Calculated properties

Calculations on Au substituting for Ni in wolframite-type NiMoO4 [P2/c] (1 in 4) with DFT (PBEsol) (remark: not the ground state; doubtful: the moment doesn't fit the electron count, so bands are partly filled on this k-mesh) yield a total spin magnetic moment of the cell of 5.64 μB and a maximum site-projected spin moment of 1.466 μB.
Calculations on SrB<sub>2</sub>C<sub>2</sub> [I4/mcm, #140] with GAM (remark: doubtful) yield a directionally averaged hole effective mass (harmonic mean) of 0.539 m0.
Calculations on the (100) surface plane of indium phosphate (InPO<sub>4</sub>) [I-4, #82] (7.8 Å thick) with r2SCAN meta-GGA (remark: doubtful: it includes the strain energy of another functional's geometry) yield a surface energy of 0.37 J/m^2.
With WC, we obtain for Pb substituting for In in Cu2InAlS2Se2 [P1] (1 in 4) a calculated widest gap in the density of states around E<sub>F</sub> of 0.416 eV and a calculated gap between the highest occupied and lowest unoccupied levels of 0.000 eV.
With DFT (PBEsol), we obtain for CeOBiS<sub>2</sub> (100) [P4/nmm, #129] (8.0 Å thick) a near-E<sub>F</sub> spin polarization of 81.16 % and a maximum site-projected spin moment of 0.617 μB.
Calculations on a neutral S vacancy (site 1 of 4) in W2Mo3S4Se6 [Cm] (30-atom cell) with r2SCAN+D3(BJ) yield an average outward relaxation of the first-neighbor shell around the defect of -0.010 Å and a greatest distance moved by any host atom of 0.129 Å.
Calculations on a neutral Al-on-S antisite (site 3 of 3) in Al2S3 [C2/m] (60-atom cell) with vdW-DF2 yield a total spin magnetic moment of the cell of 1.005 μB and a maximum site-projected spin moment of 0.081 μB.
Calculations on Ti<sub>3</sub>Pd<sub>2</sub>Al<sub>2</sub> [R-3m, #166] with r2SCAN meta-GGA yield an a-axis length of 4.431 Å and a c-axis length of 19.46 Å.
With HSE12s, we obtain for MgAg2GeO4 [I-4] a m<sub>e</sub>* of 0.35 m0.
With DFT (PBEsol), we obtain for Zr<sub>3</sub>Au (110) [P4/mmm, #123] (6.8 Å thick) a surface energy of 1.79 J/m^2.
Calculations on MgY<sub>4</sub>Te<sub>5</sub> (001) [I4/m, #87] (9.1 Å thick) with HSE06 hybrid DFT yield an E<sub>vac</sub> − E<sub>F</sub> of 2.76 eV.
Calculations on Mg<sub>4</sub>La<sub>2</sub>PtCu [Amm2, #38] with optB88-vdW yield a DOS within ~0.4 eV of E<sub>F</sub> of 0.617 states/eV per atom.
With r2SCAN meta-GGA, we obtain for InGaAsSb [P3m1] an a-axis length of 4.316 Å and a c-axis length of 7.112 Å.
Calculations on RhAg<sub>3</sub>Zn<sub>4</sub> (110) [P4/mmm, #123] (10.8 Å thick) with HISS (remark: doubtful: it includes the strain energy of another functional's geometry) yield a surface energy of 1.22 J/m^2.
With optB88-vdW, we obtain for InGa<sub>2</sub>S<sub>2</sub>Se [Cm, #8] (remark: doubtful: it includes the strain energy of another functional's geometry) an enthalpy of formation of -0.67 eV per atom.
With r2SCAN meta-GGA, we obtain for Fe<sub>5</sub>Rh<sub>3</sub> [Im-3m, #229] a Debye temperature (elastic) of 475.4 K.